crystal  system  functional  remark  result
beta-Si₃N₄  Sb at the Si position (SbSi), net spin moment: 1 μB for charge -2, 0 μB for charge -3  HISS  it has rearranged away from the named sites; this method missed its lab check  triple acceptor level (−2/−3) above Ev 5.82 eV; triple acceptor level (−2/−3) below Ec 0.81 eV
COH(ads) → CO(ads) + H(ads) on the Ir(211) surface  -  harmonic transition-state theory on optB88-vdW//rev-vdW-DF2  the same calculation in rev-vdW-DF2 missed its lab check on barriers  log₁₀ of the forward rate constant kf (s⁻¹) at 200 °C 9.7; log₁₀ of the forward rate constant kf (s⁻¹) at 300 °C 10.3; log₁₀ of the forward rate constant kf (s⁻¹) at 400 °C 10.6; log10 of the reverse reaction rate per site in s⁻¹ at unit coverages and 300 °C -1.7